First-principles data

1. monoclinic O9 Rh1 V3 (space group C2/c): r2SCAN shifted to the HSE06 gap computed E_onset − E_g 0.22 eV, E_onset (direct absorption, α = 10/μm) 2.88 eV, coefficient of direct absorption for 589 nm light 0.00 per μm, theoretical maximum power conversion efficiency of a 0.5 μm thick solar cell from direct absorption 13.4 %
2. Sc2Cu2P3 (space group C2/m): r2SCAN E_f -1.00 eV per atom
3. triclinic Au1 Cl2 S2 (space group P-1): r2SCAN+rVV10 shifted to the HSE06 gap E_onset (direct absorption, α = 10/μm) 1.61 eV, theoretical maximum power conversion efficiency of a 0.5 μm thick solar cell from direct absorption 29.7 %
4. monoclinic Al7 In1 N8 (space group Cm): r2SCAN m_e* (11° from a*) 0.29 m_e, electron mass parallel to the b-axis 0.31 m_e, electron effective mass m_e* at 11° from c 0.31 m_e
5. orthorhombic S1 Se2 Y2 (space group Cmcm): r2SCAN with spin–orbit coupling magnitude of the valence-band spin splitting 0.00 meV, coefficient α of the SOC-induced valence-band spin splitting 0.00 eV Å, CB spin splitting 0.00 meV, conduction-band spin-splitting coefficient α 0.00 eV Å
6. triclinic F2 O7 Ra1 Si2 Y2 (space group P-1): r2SCAN mean net atomic charge of Ra from Bader analysis 1.71 e, mean net atomic charge of Y from Bader analysis 2.34 e, mean net atomic charge of Si from Bader analysis 3.31 e, mean net atomic charge of O from Bader analysis -1.62 e, mean net atomic charge of F from Bader analysis -0.83 e
7. CrMnAlB2 (space group Amm2): r2SCAN (remark: With all its spins parallel, the crystal lies 59 meV per spin above this order in r2SCAN, which is far less than in the model. So its spins don't follow the model, and none of these values can be relied on) Weiss temperature θ_W -624 K
8. orthorhombic Au5 Y6 Zn1 (space group Cmmm): r2SCAN R(450 nm) 36 %, R(550 nm) 41 %, R(633 nm) 46 %, R(650 nm) 49 %
9. tetragonal Ba1 Ga1 In1 Mg2 (space group I4mm): r2SCAN imaginary part of the interband dielectric function at 3 eV 11, imaginary part of the interband dielectric function at 5 eV 3.9
10. orthorhombic Au1 Cu6 Pt5 (space group Cmmm): r2SCAN free-carrier plasma frequency 6.00 eV, RMS Fermi velocity 6.37 ×10⁵ m/s, electrical resistivity times electron MFP 9.44 ×10⁻¹⁶ Ω m², smallest principal plasma frequency 5.32 eV, largest principal plasma frequency 6.51 eV, resistivity–mean free path product along the best axis 8.05 ×10⁻¹⁶ Ω m²
11. orthorhombic Ga5 Ru6 Zr1 (space group Cmmm): r2SCAN total magnetic moment per atom 0.02 μB/atom
12. orthorhombic Li1 Rb1 S4 Sm2 (space group Cmcm): r2SCAN+rVV10 d_NN(Li–S) 2.37 Å, d_NN(Sm–S) 2.78 Å, d_NN(Rb–S) 3.28 Å